Computed values

HBO2 (space group Cc) was studied in DFT-r2SCAN, where its hydrostatic piezoelectric coefficient d_h equals 13.0 pC/N, its largest shear piezoelectric strain constant equals 19.7 pC/N, its maximum thickness-shear mode (TSM) coupling k² equals 24.6 % and its sensor FOM (clamped thin film) equals 19.5 GV/m.